Calculated properties

crystal	system	theory	remark	result
regular Si atom (as a self-trapping site) near the interface of monoclinic HfO2(001) on amorphous SiO2	at a depth of 0.6 Å in amorphous SiO₂ from interface 1, 4-fold coordinated by O	TASK	one site in one model; the carrier is trapped on other atoms nearby; the same calculation in HSE06 missed its lab check	effective correlation energy U for defect charge q = +1 -0.07 eV; effective correlation energy U for defect charge q = 0 5.04 eV
O vacancy in the vicinity of the a-InGaZnO₄/a-SiO₂ interface (model no. 2)	at a depth of 5.7 Å in amorphous SiO₂ from interface 2, 2-fold coordinated by Si	TASK	one site in one model; not converged with the cell's size; the same calculation in HSE06 missed its lab check	effective correlation energy U for defect charge q = +1 0.55 eV
O-site N dopant in low-density a-InGaZnO₄ (4.75 g/cc)	oxygen position formerly bound to one zinc (2.06 Å) and two indium atoms (2.07, 2.09 Å)	HSE06 (relaxed in HSE06)	a learned potential made the glass; not checked against measurements, and a related check on crystals missed; one site in one model	effective Hubbard correlation energy U of the defect 0.40 eV
a-In-Ga-Zn-O (In:Ga:Zn = 4:1:1) containing an O_i defect	site that forms a peroxide in charge state 0, with O–In bond lengths of 2.15 and 2.37 Å for one O and 2.15, 2.28 and 2.38 Å for the other	HSE06 (relaxed in HSE06)	a learned potential made the glass; not checked against measurements, and a related check on crystals missed; one site in one model	effective Hubbard correlation energy U of the defect -0.98 eV
nitrogen substituting for oxygen in amorphous gallium zinc oxide with Ga:Zn = 2:1	at an O site with original Ga–O bond lengths of 1.85, 1.90 and 1.90 Å	r²SCAN	a learned potential made the glass; not checked against measurements, and a related check on crystals missed; a single hole may be bound too weakly; one site in one model	effective Hubbard correlation energy U of the defect -0.19 eV
+2 charge state of the peroxide created when holes self-trap in amorphous 2:1:3 In-Ga-Zn oxide	within a few Å of an O site at the valence band maximum, originally coordinated to three Zn (1.89, 1.92, 1.96 Å) and one In (2.11 Å)	DD-PBE0	a learned potential made the glass; not checked against measurements, and a related check on crystals missed; a single hole may be bound too weakly; one site in one model	effective Hubbard correlation energy U of the defect -1.33 eV
O vacancy near the interface of a HfO₂ and SiO₂ bilayer on Si(110), HfO₂ outermost	within the amorphous HfO₂ layer, at a distance of 0.9 Å from its first boundary with SiO₂ (interface 2), site with 3 nearest-neighbor Hf	TASK	one site in one model; a lower structure may be missing; the same calculation in HSE06 missed its lab check	effective correlation energy U for defect charge q = +1 -0.26 eV
nitrogen substituting for oxygen in amorphous indium zinc oxide with In:Zn = 2:1	at the oxygen site with four indium nearest neighbours at 2.10, 2.18, 2.26 and 2.26 Å prior to defect formation	DD-PBE0	a learned potential made the glass; not checked against measurements, and a related check on crystals missed; a single hole may be bound too weakly; one site in one model	effective Hubbard correlation energy U of the defect -0.65 eV